crystal  case  theory  remark  F 1s binding energy (referenced to the vacuum level of the adsorbate-free surface, calibrated to one measured line) [eV]
bare monoclinic-phase ZrO2 (-111) substrate  F atom (in F4W; bonded to W, and to Zr of the surface; F-W 2.18 Å, F-surface Zr 2.10 Å) of the adsorbed product of the step WF5* → WF4* + F* (earlier: WF6 dissociates at its bond to F), adsorbate coverage of 0.75 per nm²  HSE06 ΔSCF on r²SCAN+rVV10 geometries  its lab check passed, but had no case like this; the product may have lower forms  689.77